Simulation summary

| Formula | Symmetry | Functional | Result |
|---|---|---|---|
| Ti-Ni-Be compound TiNiBe2 | #166 | r2SCAN | magnetic moment per atom 0.18 Bohr magnetons per atom |
| gold tantalum telluride (AuTaTe3) | #63 | PBE | ρ_calc 9.63 g/cm^3; signed distance to the hull of all other phases (positive above) 70 meV atom⁻¹; cohesive energy of the solid 3.89 eV atom⁻¹; DOS(E_F) 0.148 per eV per atom |